First-principles data

| Compound | Case | Theory | Remark | Initial-state part of the O 1s shift (relative to O bonded to 2 O in gaseous O3) [eV] |
|---|---|---|---|---|
| α-cristobalite SiO2(101) with 4.9 single silanols per nm² | O atom (in C7H9MgO3; bonded to 2 O) of the adsorbed product of the step O-Mg(EtCp)* + O3 → O-Mg(EtCpO3)* (earlier: Mg(EtCp)2 binds at O-H and loses EtCp as EtCpH), coverage 0.61 per nm² | r2SCAN ΔSCF on r2SCAN+rVV10 geometries | not checked against measurements; the product may have lower forms | -5.90 |